Calculated properties

gaseous InMe(OH)2, name: dihydroxo(methyl)indium by binary-encounter-Bethe (BEB) theory on Hartree-Fock orbitals with an ωB97M-V threshold (remark: not checked against measurements) -> total electron ionization cross section at 100 eV 10.1 Å², total electron ionization cross section at 200 eV 8.64 Å², total electron ionization cross section at 500 eV 5.42 Å², total electron ionization cross section at 1000 eV 3.39 Å²